WC run on iron(II) fluoride (FeF2) in C2/m, (110) surface, 6.5 Å film (remark: not the ground state) finished: maximum local spin moment = 3.697 μB
r2SCAN run on ordered Hf1.5Ti0.5BiP(11-20) slab in P3m1, 3.8 Å film finished: DOS near E_F (about ±0.2 eV) = 0.569 states/eV per atom